compound & space group & case & method & remark & result \\
\hline
CsBi4Te6 & C2/m & +2% biaxial strain in the (100) plane & r2SCAN & - & hole mass (harmonic mean over directions) 0.333 m_e; energy relative to the unstrained cell 5.286 meV/atom; mean in-plane stress, positive in tension 1.042 GPa \\
rhombohedral SnBiSe₃ & R3̄ & (0001)-plane biaxial strain: +1.6% & HSE06+D3 & - & lattice constant a 7.136 Å; lattice constant c 20.68 Å; density 6.167 g/cm³; mean distance to the nearest neighbour 2.641 Å; shortest distance from Bi to its first shell of neighbours 2.967 Å; longest distance from Bi to its first shell of neighbours 3.018 Å \\
orthorhombic Hf₃Nb₃Pt₂ & Pmm2 & same cell size and shape as Ta₃Nb₃Pt₂ & PET-OMat-S (machine-learned potential) & - & bulk modulus 211 GPa \\
trigonal Ce₂ZrO₆ & P3̄m1 & - & optB86b-vdW & doubtful & mean electron mass 4.30 electron masses \\